Q: What does PBEsol give for the (010) ordered In0.5Ga0.25Al0.25As0.75P0.25 surface (Cm, #8) (6.2 Å thick film)?
A: The nearest-neighbor distance averaged over all atoms is 2.452 Å, the film thickness t from the outermost nuclear positions is 4.715 Å and the shortest interatomic distance is 2.320 Å.

Q: What does r2SCAN give for Cs3As2I9 (P-3m1, #164) (remark: doubtful)?
A: The directionally averaged hole effective mass (harmonic mean) is 0.958 m₀.

Q: What does LDA give for a 2D sheet of SnAsSe3 (R-3, #148) (2L)?
A: The valence band maximum below the vacuum level is 5.2 eV.

Q: What does PW91 give for a thin (100)-oriented layer of InGaAlAs3 (approximately 8 Å in thickness, {100}-oriented in the parent tetragonal frame, phosphorus in place of the outermost arsenic)?
A: The valence band maximum below the vacuum level is 5.3 eV.

Q: What does WC give for the (100) surface of ZrCuSiAs (P4/nmm) (5.5 Å film)?
A: The E_vac − EF is 4.5 eV.

Task: estimate the r2SCAN result for a neutral interstitial hydrogen atom in Ge5Si (Cm, #8) (Ge-rich environment, 30 atoms per supercell) (remark: doubtful: it includes the strain energy of another functional's geometry).
Answer: ΔEf 1.4 eV

Q: What does AM05 give for ordered YHfZr0.5Ti1.5 (Fmm2, #42)?
A: The mean atomic volume is 22 A^3/atom.

Task: estimate the PBE result for neutral interstitial silicon in Ge2Si (P3m1, #156) (36-atom supercell).
Answer: calculated HOMO-LUMO energy gap ΔEHL 0.000 eV